First-principles data

| Crystal | Symmetry | System | Functional | Remark | Result |
|---|---|---|---|---|---|
| trigonal GeSi₂ | P3̄m1 | +2.4% biaxial strain in the (0001) plane | GFN1-xTB (tight binding) | - | calculated band gap Eg 0.27 eV |
| ludlockite PbFe₄As₁₀O₂₂ | - | -0.5% biaxial strain in the (001) plane | r²SCAN+rVV10 | not the ground state | maximum distance from Pb to its first-shell neighbors 2.912 Å |